Calculated properties

scalar-relativistic CCSD(T) predicts that an isolated pair of neutral Cl and Co atoms (lowest electronic state found, head-on collision, by centre-of-mass energy) (remark: not checked against measurements) has a distance of closest approach (at 1 eV) of 1.570 Å, a distance of closest approach (at 3 eV) of 1.499 Å, a distance of closest approach (at 10 eV) of 1.347 Å, a distance of closest approach (at 30 eV) of 1.141 Å, a distance of closest approach (at 100 eV) of 0.884 Å and a distance of closest approach (at 300 eV) of 0.687 Å.
scalar-relativistic LDA gives a neutral Cs atom interacting with a neutral Pt atom in vacuum (lowest state identified, atoms colliding head-on, vs. initial relative kinetic energy) (remark: not checked against measurements) a distance of closest approach (at 300 eV) of 1.026 Å, a distance of closest approach (at 1000 eV) of 0.772 Å and a distance of closest approach (at 3000 eV) of 0.569 Å.